Computed values

[ωB97X-D3(BJ)] intermediate in the gas-phase formation of ZrF3I and AlFI2 from ZrF4 and AlI3 via ligand exchange, spin singlet, new bonds made and old ones not yet broken, off-path: Al-F bond distance (bond that forms during the reaction) = 1.75 Å, Mayer bond order of the Al–F bond formed in the reaction = 0.75
[rev-vdW-DF2] gaseous ZnC8H19NO in the saturated vapor over solid Zn2(C6H14NO)2(Et)2 (C6H14NO has SMILES CC([O-])CCN(C)C), molecular crystal, space group P-1, Z = 2 in the primitive cell (remark: this method missed its lab check on differences between like compounds; melting and decomposition are ignored; this method overstates metal-organics' vapor pressures, on average over tenfold; the volume may be wrong, to judge by measurements; this functional's sublimation energies depend on the pseudopotentials): mole fraction in the saturated vapor at a total pressure of 1 Torr = 0.020
[r²SCAN] ZnInGaO4 (R3m), Cr on Zn's site, ordered model, charge +2, 2 unpaired electrons: Cr displacement from the ideal lattice site = 0.12 Å
[transition-state theory with Eckart tunneling on CCSD(T)//ωB97X-D3(BJ)] gas-phase ligand-exchange reaction WOF4 + BH3 → WH(O)F3 + BH2F (remark: not checked against measurements; in ωB97M-V at 300 °C it's limited by collisions, so only an upper bound; overstated, as the saddle lies below the reactants; a second search found a slower path, over a saddle; its basis overbinds saddles with such heavy atoms, so the barrier is probably too low): base-10 logarithm of the limiting high-pressure rate constant k∞ in cm³ molecule⁻¹ s⁻¹ at 100 °C = -9.2, base-10 logarithm of the limiting high-pressure rate constant k∞ in cm³ molecule⁻¹ s⁻¹ at 200 °C = -9.3, base-10 logarithm of the limiting high-pressure rate constant k∞ in cm³ molecule⁻¹ s⁻¹ at 300 °C = -9.4, base-10 logarithm of the limiting high-pressure rate constant k∞ in cm³ molecule⁻¹ s⁻¹ at 400 °C = -9.7
[r2SCAN+rVV10] rocksalt-structured AlN with substitutional Ga at a cation fraction of 83.3%, no applied stress, one SQS realization with cell contents Ga40Al8N48: mean qB(Ga) = 1.77 e, mean qB(Al) = 2.53 e, mean qB(N) = -1.90 e
[r2SCAN with HSE06 band edges] B-diniobium pentoxide, niobium-site molybdenum (Mo(Nb)) (remark: a further charge may be stable): maximum stable charge state = 1 e, lowest stable charge state q = -2 e
[RPBE//rev-vdW-DF2] Mo(C2H4)Cl3* → MoCl3* + C2H4* on Mo(110) (remark: further bonds break past the saddle): transition-state energy relative to the adsorbed reactant = 0.50 eV
[r2SCAN on HSE06 geometries] low quartz (silicon(IV) oxide), fluorine–hydrogen complex (F(O)–H(i)), charge +1, spin 1/2, about C1 symmetry, nucleus: O with 2 Si at 1.61 to 1.62 Å, 2.32 Å from the atom with the most spin (remark: this charge is never the stable one; in a test radical the isotropic part was over 25% off the all-electron value): Fermi contact hyperfine coupling a_iso of ¹⁷O = -16.9 MHz, ¹⁷O dipolar hyperfine coupling T (A∥ = a_iso + 2T) = -4.97 MHz
[r²SCAN] TiAl (P4/mmm), free-standing 3.05 nm thick (001) film, indices of the four-atom cell, 15 atomic layers, both faces Al-terminated (remark: this method missed its lab check on elements' work functions): work function Φ = 4.04 eV
[PBE0-D3(BJ)//ωB97X-D3(BJ)] gas-phase ion-pair formation e⁻ + SiMe3(vinyl) → SiMe3⁺ + C2H3⁻ + e⁻ (remark: not checked against measurements): 0 K thermochemical threshold energy = 9.83 eV
[r2SCAN ΔSCF on r2SCAN+rVV10 geometries] pristine iridium (111) substrate, O atom (in C4O4W; bonded to C; O-C 1.18 Å) of reacted W(CO)6 (split into C4O4W (on Ir) and 2 × CO (on Ir)), surface concentration Γ = 0.98 nm⁻² (remark: its lab check passed, but had no case like this; other products may be lower): BE(O 1s) relative to the Fermi edge with single-line experimental calibration = 530.74 eV
[r2SCAN+rVV10] 6-atom Ti cluster on the Cu(111) surface, lowest-energy non-flat-lying structure (remark: its magnetic state differs between methods): shortest Ti-Ti internuclear distance in the cluster = 2.43 Å, nearest-neighbor distance to a surface Cu atom = 2.44 Å, overall charge state of the cluster from Bader charge analysis = 2.90 e, ms of the cluster (Hirshfeld, net) = 7.3 μ_B, adhesion energy relative to the free cluster frozen in its supported geometry (positive = bound) = 11.66 eV